Crystal	System	Functional	Remark	Result
Si-Si bond breaking in SiH-Si by OH⁻/N(CH₃)₄⁺ in water, corner site, ten-atom Si cage with H termination, (111)-face cluster model	3 further explicit waters, etchant at 1 mol/L, its parts already together, associative path	ωB97M-V/C-PCM//B3LYP-D4	this method missed its lab check; the change with temperature is unreliable	log10 of the pseudo-first-order Eyring rate constant per bond in s⁻¹ at 80 °C and 1 mol/L preassociated etchant 4.6
the aqueous oxidation of the Si-Si bond of SiH(SiH3)(OH)-SiH3 (a cluster model of silicon) by H2O2 with HF	3 further explicit waters, etchant at 1 mol/L, its parts already together, one-step oxidation	DLPNO-CCSD(T)/CBS//B3LYP-D4 plus ωB97M-V/SMD solvation	this method missed its lab check; the change with temperature is unreliable	log10 of the pseudo-first-order Eyring rate constant per bond in s⁻¹ at 80 °C and 1 mol/L preassociated etchant -3.2
aqueous cleavage of the Si-Ge bond of SiH2-Ge on an edge of a ten-atom cage cut from silicon and capped with H, as on a (100) face, with Si elsewhere (a cluster model of SiGe) by HF	3 further explicit waters, etchant at 1 mol/L, associative path	PBE0-D3(BJ)/SMD//B3LYP-D4	this method missed its lab check; the change with temperature is unreliable; rough, as its top isn't a saddle; ωB97M-V's barriers for Ge and SiGe are far above those from measured etch rates	log10 of the Eyring rate constant per bond (s⁻¹) at 80 °C and 1 M etchant -3.8
the aqueous oxidation of the Si-Si bond of Si(SiH3)(OH)2-SiH3 (a cluster model of silicon) by H2O2	1 further explicit water, etchant at 1 mol/L, multistep oxidation	PBE0-D3(BJ)/SMD//B3LYP-D4	this method missed its lab check; the change with temperature is unreliable	log10 of the Eyring rate constant per bond (s⁻¹) at 80 °C and 1 M etchant -4.5
W-O bond breaking by acid hydrolysis (H₃O⁺, aqueous) in the WO₂(OH)-OWO₂OH cluster model of WO₃	4 further explicit waters, etchant at 1 mol/L, hydrolysis	LC-ωPBE-D3(BJ)/SMD//B3LYP-D4	this method missed its lab check; the change with temperature is unreliable; the vibrations don't confirm a saddle; the metal has fewer neighbors than in many solids, so may react far more easily than its film; the metal may hold too few waters; ωB97M-V's barriers on metals are below measured ones; forms with a further bridge, which can be much lower, were left out	log10 of the Eyring rate constant per bond (s⁻¹) at 80 °C and 1 M etchant 6.6; log10 of the Eyring rate constant per bond (s⁻¹) at 160 °C and 1 M etchant 7.8
aqueous cleavage of the Si-N bond of Si(OSi(OH)3)(OH)2-NHSiH3 (a cluster model of nitride with silica on it) by H2PO4⁻	3 further explicit waters, etchant at 1 mol/L, associative path	PBE0-D3(BJ)/SMD//B3LYP-D4	this method missed its lab check; the change with temperature is unreliable; ωB97M-V's Si-N barriers are far below those from measured etch rates	log10 of the Eyring rate constant per bond (s⁻¹) at 80 °C and 1 M etchant 5.6; log10 of the Eyring rate constant per bond (s⁻¹) at 160 °C and 1 M etchant 5.1
cleavage of the Si(OH)₂-O Si-O bond in ring Si(OH)₂O(SiH₂O) (strained-SiO₂ cluster model) by HF in the presence of HCl, in water	3 further explicit waters, etchant at 1 mol/L, its parts already together, associative path	LC-ωPBE-D3(BJ)/SMD//B3LYP-D4	this method missed its lab check; the change with temperature is unreliable	log10 of the pseudo-first-order Eyring rate constant per bond in s⁻¹ at 80 °C and 1 mol/L preassociated etchant 6.7
Si-H bond of SiH(SiH₃)₂-H, a cluster model of Si, cleaved in water by OH⁻ with N(CH₃)₄⁺	3 further explicit waters, etchant at 1 mol/L, its parts already together, associative path	ωB97M-V/C-PCM//B3LYP-D4	this method missed its lab check; rough, as its top isn't a saddle	log10 of the pseudo-first-order Eyring rate constant per bond in s⁻¹ at 25 °C and 1 mol/L preassociated etchant 1.6